Calculated properties

* HfGeO4 (I41/amd): DFT (r2SCAN) mean electronic relative permittivity 3.995, long-wavelength refractive index (mean over directions) 1.999